Simulation summary

With r²SCAN shifted to the HSE06 gap, we obtain for SrAs2O6 [P63/mcm] an E_onset (direct absorption, α = 1/μm) of 6.04 eV, a computed absorption edge offset above E_g of 0.47 eV, an E_onset (direct absorption, α = 10/μm) of 6.47 eV, a linear absorption coefficient (direct transitions, 589 nm) of 0.00 per μm and a theoretical maximum power conversion efficiency of a 0.5 μm thick solar cell from direct absorption of 0.0 %.